| Crystal | Symmetry | System | Method | Remark | Result |
|---|---|---|---|---|---|
| hexagonal Hf | P6$_{3}$/mmc, no. 194 | interstitial cobalt atom | r2SCAN meta-GGA | not checked against measurements | solution energy of Co relative to bulk Co 1.46 eV |
| cubic CoSi$_{2}$ | Fm$\bar{3}$m, no. 225 | substitutional manganese on the silicon site | optB86b-vdW on r2SCAN geometries | not checked against measurements | Mn impurity formation energy, referenced to bulk Mn and bulk Si 0.75 eV |
| rutile TiO$_{2}$ | - | (111) thin film with 50% of the strain needed to lattice-match IrO$_{2}$, C2/m structure, referred to ideal rutile axes a ≤ b | DFT (PBEsol) | the same calculation in PBEsol on the r2SCAN+rVV10 structure missed its lab check | ε$_{∞}$ along a 7.21; high-frequency dielectric constant along b 7.21; optical-frequency dielectric constant for E ∥ c 8.65 |
| gas-phase ion-pair formation e⁻ + IrCp(NMe3) → Ir(NMe3)⁺ (rearranged) + Cp⁻ + e⁻ | - | - | B2GP-PLYP-D3(BJ)//ωB97X-D3(BJ) | not checked against measurements | thermodynamic threshold energy at 0 K 7.67 eV |